{"formula": "rhombohedral CuHf2N3(0001) surface", "sg": "R-3m", "xc": "DFT-r2SCAN", "remark": "may be polar", "specific surface energy [J m⁻²]": 1.78}